{"compound": "Hf2ZrS3Se3", "space_group": "Cm", "method": "MACE-MPA-0 (machine-learned potential)", "remark": "doubtful: it includes the strain energy of another functional's geometry", "mixing energy relative to HfSSe and ZrSSe in the Cm structure [meV atom⁻¹]": -0.739}